## Pt3Ni13Sc6Si7 [R3m], interstitial He atom
r2SCAN meta-GGA results
binding energy Eb of one inserted He atom: -1.09 eV
partial atomic volume of a single added He atom: 2.5 Å3
difference in total cell magnetic moment (with minus without one interstitial He atom): -0.82 μB

## Ce2Ac2O7 [Fd-3m], (110) surface
r²SCAN+rVV10 results
specific surface energy: 1.2 J/m²

## Bi16Cu4Ni12Co2Mg7Li4 [R-3m]
r2SCAN meta-GGA results
ρ: 8.63 g/cc
ΔE vs. competing phases: 97 meV atom⁻¹
cohesive energy per atom: 3.12 eV per atom
DOS at EF: 0.41 per eV per atom

## Mg7Cd(TeO4)(SO4)7 [P1]
r²SCAN0 results
formation energy from the elements: -2.0 eV per atom